Computed values

crystal  space group  functional  remark  energy of mixing ΔE_mix (reference states: La₃CoBi and La₃NiBi, both in space group Pm3̄m) [meV atom⁻¹]
La-Co-Ni-Bi compound La₉CoNi₂Bi₃  P3̄m1  DFT-PBEsol  doubtful: the cell and its end members may not have kept one structure  -0.427